{"compound": "Fr2RbCeCl6", "space_group": "Fm-3m", "method": "r2SCAN+U", "band centre from the valence band top (filled shells, Cl 3p) [eV]": -3.09}
{"compound": "Fr3Rh2H9", "space_group": "#194", "method": "r2SCAN", "calculated band gap [eV]": 2.47}